Calculated properties

Calculations on the (10-14) surface of NaSnBr3 in R3c with r²SCAN+rVV10 yield a surface energy of 0.2 J/m².
With r²SCAN+rVV10, we obtain for BiGeTe3 in Cmc21 a net moment of 0.0 μB per atom.